First-principles data

compound; space group; case; theory; result
B11 AuTi; -; (1 0 0) surface plane, film 5.0 angstroms in thickness; r2SCAN; N(E) within ~0.2 eV of EF 1.444 states/eV per atom
tetragonal CoZrGe; P4/nmm, No. 129; (0 0 1) surface plane, film 19.2 angstroms in thickness; PBEsol; workfunction 3.14 eV